Simulation summary

InGaZnO$_{4}$ quenched into the amorphous state at 270 K ps⁻¹, O atom (bonded to 2 In, 1 Ga and 1 Zn; 3.53 Å from the defect) at an O vacancy holding one H (charge -1; as H on metal; the missing O was bonded to 1 In and 3 Zn; nearest metals In at 1.6 Å, In at 1.8 Å, Zn at 2.0 Å, Zn at 3.6 Å and In at 3.9 Å) | LAK on r²SCAN geometries (remark: such values missed their lab check; a learned potential made the glass; metals trap two of the electrons, and in HSE06 such forms are almost never as stable as charge +1; includes a lasting rearrangement of the glass) | ¹⁷O NMR quadrupolar coupling parameter C_Q: -3.57 MHz